When cyclo[CH(SiH)CHCHCHCH](ads) → Cp(ads) + SiH(ads) on the Si-terminated (111) surface of C54-TiSi₂ is calculated with rev-vdW-DF2, the silicon-carbon distance in the activated complex (bond being broken) is 2.45 Å, the transition-state imaginary-mode wavenumber with immobile slab atoms, sign dropped is 176 cm⁻¹, the net charge on the adsorbate at the saddle point (Bader partitioning) is -0.40 e and the ZPE correction to Ea,fwd is -0.03 eV.